First-principles data

According to v2-sregTM, the (100) surface of Hf4GeSi (space group I422) (9.8 Å film) has a work function of 3.15 eV.